Task: estimate the PBEsol0 result for rhombohedral Al₇As₄Sb₃ (#146).
Answer: volume 24.9 Å³ per atom

Q: What does vdW-DF2 give for PdSn3P4 (Pmm2)?
A: The density of states within about 0.4 eV of the Fermi level is 0.267 states/eV per atom.